{"compound": "BeCdSe2", "space_group": "Pmn21", "system": "(100) surface, 5.8 Å film", "method": "r2SCAN", "electron affinity (EA) [eV]": 3.62}
{"compound": "K3LaF6", "space_group": "C2/m", "system": "(010) surface, 6.7 Å film", "method": "HISS+SOC", "electron affinity (EA) [eV]": 1.26}
{"compound": "ScSbSe2Te", "space_group": "Cm", "system": "isolated sheet, layer number N = 1", "method": "r2SCAN+D3(BJ)", "remark": "doubtful", "electron affinity (EA) [eV]": 3.79}
{"compound": "Sn3Ge4", "space_group": "C2/m", "system": "(001) face, 12.8 Å thick hydrogen-passivated film", "method": "LDA", "electron affinity (EA) [eV]": 3.90}
{"compound": "PtTeCl2", "system": "isolated sheet", "method": "r2SCAN", "electron affinity (EA) [eV]": 5.35}
{"compound": "BaRh2Zn", "space_group": "R3m", "system": "(11-20) surface, 4.4 Å film", "method": "HSE06", "remark": "doubtful", "electron affinity (EA) [eV]": 3.57}
{"compound": "SrMg2F6", "space_group": "P-31m", "system": "(11-20) face, 10.5-Å-thick slab", "method": "PBEsol", "electron affinity (EA) [eV]": 2.20}
{"compound": "IrAsTe", "space_group": "P21/c", "system": "(100) face, 12.4-Å-thick slab", "method": "HISS+SOC", "electron affinity (EA) [eV]": 4.14}
{"compound": "Li2BaAs2", "space_group": "I4/mmm", "system": "(100) face, 11.2-Å-thick slab", "method": "r2SCAN", "electron affinity (EA) [eV]": 2.14}
{"compound": "AuO", "space_group": "C2/c", "system": "(001) face, 5.1-Å-thick slab", "method": "mBEEF", "electron affinity (EA) [eV]": 6.17}
{"compound": "SbSe2", "space_group": "C2/m", "system": "sheet, 2 layers", "method": "r2SCAN+D3(BJ)", "electron affinity (EA) [eV]": 3.91}
{"compound": "RbLiCdS2", "space_group": "C2/m", "system": "(010) face, 8.4-Å-thick slab", "method": "r2SCAN+D3(BJ)-ATM", "electron affinity (EA) [eV]": 2.46}